Simulation summary

Q: What does r²SCAN+rVV10 give for Ge3Mg2O8 (P6_3mc, No. 186)?
A: The effective mass of electrons is 0.32 m₀.

Task: estimate the DFT-PBE result for ScLuAl2O6 (I-42m).
Answer: effective mass of electrons 1.16 m₀

Q: What does PBE+D3(BJ) give for Al4SSe2Te (P3m1, No. 156) (on the lattice of Ga4TeSe2S)?
A: The effective mass of electrons is 0.63 m₀.

Task: estimate the GLLB-SC result for the gallium aluminum oxide Ga3AlO6 (Cm, No. 8) (+0.5% biaxial strain in the (100) plane).
Answer: effective mass of electrons 0.32 m₀

Q: What does DFT-r2SCAN give for LaOPZn (P4/nmm, No. 129) (+1% biaxial strain in the (100) plane, other dimensions held)?
A: The effective mass of electrons is 0.26 m₀.

Q: What does rVV10 give for Ge2MgO5Zr (P3m1, No. 156) (+1.5% biaxial strain in the (0001) plane, other dimensions held)?
A: The effective mass of electrons is 0.85 m₀.

Task: estimate the DFT-PBE result for the yttrium tantalum oxide Y3TaO7 (Cmcm, No. 63) (-2% biaxial strain in the (001) plane) (remark: doubtful).
Answer: effective mass of electrons 1.66 m₀

Q: What does DFT-PBEsol give for the strontium zirconium titanium oxide Sr2ZrTiO6 (P4/mbm, No. 127)?
A: The effective mass of electrons is 0.65 m₀.

Task: estimate the DFT-PBEsol result for SnHfSi2O8 (Imm2) (+1.6% biaxial strain in the (001) plane).
Answer: effective mass of electrons 0.33 m₀

Q: What does DFT-PBE give for S2SeZn3 (P3m1, No. 156) (+4.5% biaxial strain in the (0001) plane)?
A: The effective mass of electrons is 0.13 m₀.

Task: estimate the LAK result for Ge2O3 (P21/c).
Answer: effective mass of electrons 0.94 m₀

Task: estimate the GLLB-SC result for Tl2TeCl6 (Fm-3m) (+2% uniaxial strain along [001]).
Answer: effective mass of electrons 0.51 m₀

Q: What does DFT (LDA) give for the scandium tantalum oxide ScTaO4 (P-4m2, No. 115) (at 5 GPa) (remark: doubtful)?
A: The effective mass of electrons is 0.61 m₀.

Task: estimate the DFT-PBE result for BaO6PbSrZr (F-43m, No. 216).
Answer: effective mass of electrons 0.36 m₀

Q: What does DFT-PBEsol give for Li2NbO6Sb (R3, No. 146)?
A: The effective mass of electrons is 0.74 m₀.

Task: estimate the DFT (LDA) result for GeMg4O12Si2Sn (P1, No. 1) (+2% biaxial strain in the (100) plane).
Answer: effective mass of electrons 0.47 m₀

Q: What does DFT-r2SCAN give for the sodium bismuth sulfide NaBiS2 (I4_1/amd, No. 141) (+3% biaxial strain in the (001) plane, other dimensions held)?
A: The effective mass of electrons is 0.17 m₀.

Q: What does DFT-PBEsol give for the potassium magnesium arsenide KMgAs (P4/nmm, No. 129)?
A: The effective mass of electrons is 0.14 m₀.

Task: estimate the DFT (LDA) result for the cadmium zinc telluride CdZn4Te5 (I-4m2, No. 119) (+1% uniaxial strain along [001], other dimensions held).
Answer: effective mass of electrons 0.08 m₀

Task: estimate the GLLB-SC result for the gallium aluminum indium phosphide Ga6AlInP8 (Pm, No. 6) (+1.6% uniaxial strain along [010]).
Answer: effective mass of electrons 0.17 m₀

Q: What does revTPSS give for a 2D sheet of tungsten molybdenum telluride WMoTe4 (-1.2% biaxial strain in its plane) (remark: doubtful)?
A: The effective mass of electrons is 0.52 m₀.

Q: What does PBE+D3(BJ) give for RbKH4N2 (Pm) (+0.75% uniaxial strain along [100])?
A: The effective mass of electrons is 0.41 m₀.

Task: estimate the DFT-PBEsol result for GeO4Ti (Pmn2_1, No. 31).
Answer: effective mass of electrons 0.65 m₀

Q: What does DFT-PBEsol give for CO8Si2Sn (Imm2, No. 44)?
A: The effective mass of electrons is 0.34 m₀.